Computed values

formula; case; functional; remark; result
non-crystalline InGaZnO4 formed by cooling at 270 kelvin per picosecond; "In atom (neighbours O at 2.04, 2.08, 2.08 and 2.09 Å; nearest metal In at 3.12 Å; 2.55 Å from the defect) at interstitial H (charge +1; as a hydroxyl; nearest metals Zn at 2.4 Å, In at 2.6 Å, Ga at 2.6 Å, In at 2.8 Å and In at 2.9 Å)"; LAK on r²SCAN geometries; "such values missed their lab check, which had only other elements; a learned potential made the glass"; "quadrupole coupling C_Q of ¹¹⁵In -246 MHz; field-gradient asymmetry η 0.50"
amorphous SiO2 with 4.1 OH per nm²; "reaction Ru(chd)(CO)3 → Ru(chd)(CO)2* + CO (Ru(chd)(CO)3 = tricarbonyl(1,3-cyclohexadiene)ruthenium) at a full inhibitor layer of butylphosphonic acid (bound by BuPO3H2 + OH* → PC4H10O3* + H2O; 3.4 per nm²), less one molecule per cell,, 1.45 nm² cell, gas at 10 Pa"; transition-state theory on r²SCAN+rVV10; "not checked against measurements; from a constrained structure, not a true saddle; one patch of a glass that a learned potential made; the slab has a lower form; with estimated vibrations"; "log10 of the net rate per site in s⁻¹, ignoring competing reactions (150 °C) -17.5; log10 of the net rate per site in s⁻¹, ignoring competing reactions (250 °C) -14.2; log10 of the net rate per site in s⁻¹, ignoring competing reactions (350 °C) -12.0"